First-principles data

With GGA-PBEsol, we obtain for LaCoSnN (P4/nmm) a N(E) within ~0.2 eV of E_F of 0.775 states/eV per atom, a spin polarisation near the Fermi level of -33.39 % and a maximum local spin moment of 0.294 μB.